First-principles data

crystal, space group, case, functional, remark, top zone-centre optical mode [1/cm]
Ag2CuTaTe4, P-42m, -, PET-OMAD-S (machine-learned potential), without LO-TO splitting, 207
rhombohedral Sn2SeS3, R-3m, (0001)-plane biaxial strain: -2.4%, DFT-r2SCAN, without LO-TO splitting, 319
triclinic strontium magnesium molybdate, P-1, -, PET-OMAD-S (machine-learned potential), without LO-TO splitting, 809
tetragonal Sc2Te, I4/mmm, (001)-plane biaxial strain: +3%, DFT-PBEsol, without LO-TO splitting, 268
orthorhombic CdLi2SiSe2Te2, Fmm2, -, PET-MAD-S 1.6+D3(BJ) (machine-learned potential), without LO-TO splitting, 407
hexagonal CuRu2, P-6m2, with the lattice vectors of Ru2Rh, PET-OMat-S (machine-learned potential), without LO-TO splitting, 278
orthorhombic Au2GeSSe2, Imm2, -, DFT-PBEsol, without LO-TO splitting, 275
Pd4Au, Immm, +1% biaxial strain in the (010) plane, DFT-r2SCAN, without LO-TO splitting, 198
PdGeS4, P2/m, at 8 GPa, DFT (LDA), without LO-TO splitting, 367
rhombohedral Rh3La2Ge, R-3m, "ε_biax = -4.5% in the (0001) plane, all other strains zero", DFT-PBEsol, without LO-TO splitting, 316
tetragonal Pd5MgAs, P4/mmm, -, DFT-HSE06, without LO-TO splitting, 243
monoclinic Si6GeCSn4, C2, -, DFT-r2SCAN, without LO-TO splitting, 566
tetragonal Cu2ScLuO2Se2, P4mm, -, MACE-MPA-0 (machine-learned potential), without LO-TO splitting, 490
L12 TiIr3, Pm-3m, at 10 GPa, DFT-HSE06, without LO-TO splitting, 225
La3Ga2, I4/mmm, -1.5% biaxial strain in the (001) plane, DFT-PBEsol, without LO-TO splitting, 136
tetragonal Al3NP2, P-4m2, uniaxially strained by +3% along [001], DFT-PBEsol, without LO-TO splitting, 580
rhombohedral ScLaS2, R3m, -, PET-OMat-S (machine-learned potential), without LO-TO splitting, 303
monoclinic Hf2SnS2Se4, C2, -, PET-OMat-S+D3(BJ) (machine-learned potential), without LO-TO splitting, 291
BaCuAlSi2, I-4m2, "+1.6% uniaxial strain along [001], other dimensions held", DFT-HSE06, without LO-TO splitting, 347
inverse perovskite InSc3N, -, uniaxially strained by -1% along [111], DFT-PBEsol, without LO-TO splitting, 495
Bi2Te3-type indium(III) telluride, -, "uniaxially strained by +4.5% along [11-20], zero transverse strain", rVV10, without LO-TO splitting, 127
Au2Ga, P63/mmc, -, DFT-PBEsol, without LO-TO splitting, 174
TiSeTe, P-3m1, on the lattice of HfSeTe, rVV10, without LO-TO splitting, 237
Si5C, P3m1, -, DFT-HSE06, without LO-TO splitting, 757